DFT results

At the PET-OMat-S (machine-learned potential) level, Ta4Ti3ZrGe4 (Amm2, no. 38) shows a bulk modulus of 143 GPa.
At the r2SCAN level, SnGeCSi5 (P222, no. 16) shows a bulk modulus of 95 GPa.
At the PBEsol level, BaB2GeO6 (R-3, no. 148) shows a bulk modulus of 119 GPa.
At the PET-OMat-S (machine-learned potential) level, Hf4ScN4 (I4/m, no. 87) shows a bulk modulus of 198 GPa.
At the MACE-MPA-0 (machine-learned potential) level, InGaSbBi (I212121, no. 24) shows a bulk modulus of 41 GPa.
According to PBEsol, Al8P5Bi2As (Pm, no. 6) has a bulk modulus of 69 GPa.
At the PBEsol level, CuMoTi (P4/nmm, no. 129) shows a bulk modulus of 188 GPa.
According to r2SCAN, InCdPSe (R3m, no. 160) has a bulk modulus of 60 GPa.
At the PBEsol level, Ta3SiGe5 (C2, no. 5) shows a bulk modulus of 171 GPa.
At the SevenNet-l3i5 (machine-learned potential) level, OsRb2Cl4Br2 (I4/mmm, no. 139) shows a bulk modulus of 10 GPa.
At the r2SCAN level, Au5CuBi4 (I4) shows a bulk modulus of 76 GPa.
According to PBEsol, LaIrAl2 (R3m) has a bulk modulus of 92 GPa.